| compound | case | theory | remark | harmonic vibrational frequency [cm-1] |
|---|---|---|---|---|
| SiO2(101) (α-cristobalite, 4.9 single silanols/nm²) | band of the antisymmetric Si-O stretch of O bonded to two Si (one mode per cell) at the reacting site after the step O-SiMe3* + SiH2(NEt2)2 → O-SiH2(NEt2)* + SiMe3(NEt2) (earlier: SiMe3(NMe2) binds at O-H and loses NMe2 as HNMe2), computational cell 1.6 nm² in area | rev-vdW-DF2 | such values missed their lab check in r2SCAN+rVV10; the product may have lower forms | 1111 |